First-principles data

At the HSE level, Ga2AlP2As (space group Fmmm) shows a calculated band gap of 0.00 eV. At the GGA-PBEsol level, a (10$\bar{1}$0)-oriented surface of Fe$_{6}$SiGe$_{2}$ (space group P$\bar{6}$2m, #189) (t$_{film}$ = 22.3 Å) shows a surface energy of 2.08 J m⁻². At the HSE level, Ba2Pt5Au5 (space group Pmmm) shows a D(E) averaged from about 0.4 eV below to about 0.4 eV above E$_{F}$ of 0.310 states/eV per atom. According to r²SCAN, a (110)-oriented surface of MnFe$_{2}$Ni$_{2}$ (space group P4/mmm, #123) (t$_{film}$ = 5.2 Å) has a surface energy of 2.18 J m⁻². According to r2SCAN+SOC, PdTe$_{2}$ (space group P$\bar{3}$m1, #164) has a D(E) averaged from about 0.4 eV below to about 0.4 eV above E$_{F}$ of 0.480 states/eV per atom. According to rVV10, a 2D slab of ScHfTe$_{4}$ (space group P2/m, #10) (2 ML) has a calculated band gap of 0.00 eV. At the HSE level, the (110) surface of MnGaB (space group Cmmm) (8.3 Å film) shows a calculated band gap of 0.00 eV. According to SCAN+rVV10, a (001)-oriented surface of PdSnS (space group P2$_{1}$3, #198) (t$_{film}$ = 12.2 Å) has a valence band maximum below the vacuum level of 5.22 eV.